r2SCAN+rVV10 run on Ta(NtBu)(NEt2)3 adsorbed on bare In0.5Ga0.5As(110), coverage 0.51 per nm², intact (remark: the alloy is an ordered stand-in) finished: net charge of the adsorbed species by Bader partitioning = 0.04 e, adsorbate-induced shift of the vacuum level = -1.00 eV
rev-vdW-DF2 run on CHNC(CH₃)NCH adsorbed on RuAl(110) exposing both Al and Ru atoms (remark: some starts fell apart, so it may be short-lived) finished: net charge of the adsorbed species by Bader analysis = -1.40 e, adsorbate-induced work function change, one adsorbate per 1.01 nm² = -0.89 eV, ω_max of the adsorbate (harmonic) = 3033 cm^-1
r2SCAN+rVV10 run on AlHMe2 adsorbed on bare monoclinic ZrO2(-111), coverage 0.75 per nm², intact finished: net charge of the adsorbed species by Bader partitioning = 0.13 e, adsorbate-induced shift of the vacuum level = 0.21 eV
r2SCAN+rVV10 run on HCOOH on fluorinated rutile SnO₂(110) (4.7 terminal F and 4.7 bridging F per nm²), coverage 0.78 per nm², intact finished: net charge of the adsorbed species by Bader partitioning = 0.12 e, adsorbate-induced shift of the vacuum level = -0.83 eV
rev-vdW-DF2 run on Ni(dmap)2 adsorbed on Ni/Si-terminated NiSi(111) precovered with 3.9 CH3 per nm², 1.54 nm² cell, dmap: 1-dimethylamino-2-propoxide (remark: a bond is so stretched that an adsorbate may be little more than its pieces) finished: net charge of the adsorbed species by Bader analysis = -1.67 e, ΔΦ (after minus before adsorption) = -0.87 eV, ω_max of the adsorbate (harmonic) = 3066 cm^-1
r2SCAN+rVV10 run on bare Au(111) surface with adsorbed ethanethiol, coverage 0.86 per nm², intact (remark: the real surface's reconstruction is left out) finished: net charge of the adsorbed species by Bader partitioning = 0.22 e, change in surface work function due to the adsorbate = -0.89 eV
r2SCAN+rVV10 run on Ta(NMe2)5 adsorbed on fluorinated bixbyite Y2O3(111), with 3.1 bridging F per nm², coverage 0.52 per nm², intact finished: net charge of the adsorbed species by Bader partitioning = -0.04 e, adsorbate-induced shift of the vacuum level = -0.34 eV
rev-vdW-DF2 run on OH adsorbed on Si-terminated PtSi(011) (axes b < a < c) precovered with 15.8 Si per nm², 1.58 nm² cell (remark: the surface itself rearranges; the layer rearranges into a lower form than its reference; the search may have missed a lower arrangement of the layer) finished: net charge of the adsorbed species by Bader analysis = -0.81 e, ΔΦ (after minus before adsorption) = -0.04 eV, ω_max of the adsorbate (harmonic) = 3716 cm^-1
r2SCAN+rVV10 run on SiH₂I₂ on θ-TaN(0001) with a full NH layer in place of the next N layer, coverage 1.12 per nm², intact (remark: an idealized termination; at best metastable, as a reacted form is lower in r2SCAN+rVV10) finished: net charge of the adsorbed species by Bader partitioning = 0.02 e, change in surface work function due to the adsorbate = 0.07 eV
r2SCAN+rVV10 run on CoCp2 adsorbed on bare TiN(111), ending in Ti, coverage 1.08 per nm², intact (remark: partly dissociated, with a bond stretched by over 18%; may include a change of the slab's magnetic state; the slab's magnetism is unchecked; the slab's magnetism is probably much exaggerated) finished: net charge of the adsorbed species by Bader partitioning = -3.96 e, change in surface work function due to the adsorbate = -1.07 eV, unsigned net spin moment of the adsorbate by Hirshfeld population analysis = 0.05 Bohr magnetons
r2SCAN+rVV10 run on Ta(NMe2)5 adsorbed on fluorinated bixbyite In2O3(111), with 3.4 bridging F per nm², coverage 0.56 per nm², intact (remark: a bond of the surface opens) finished: net charge of the adsorbed species by Bader partitioning = 0.32 e, adsorbate-induced shift of the vacuum level = -1.22 eV
r2SCAN+rVV10 run on pyridine adsorbed on clean ZrN(100), coverage 0.73 per nm², intact finished: net charge of the adsorbed species by Bader partitioning = -1.32 e, change in surface work function due to the adsorbate = 0.48 eV